Calculated properties

the reaction TiCpCl3(g) + 2 SiCl4(g) + 13 H2(g) → TiSi2(s) + 5 CH4(g) + 11 HCl(g) was studied in CCSD(T) with measured sublimation enthalpies and rev-vdW-DF2's formation energy of the solid, where its heat of reaction at 298 K (ΔH) equals 3.27 eV. the reaction Ir(CH2CHCHCH2)Cp(g) + 1/2 CH3CH2OH(g) → Ir(s) + CpH(g) + CH2CHCHCH2(g) + 1/2 CH3CHO(g) was studied in CCSD(T) with measured sublimation enthalpies, where its heat of reaction at 298 K (ΔH) equals 0.32 eV.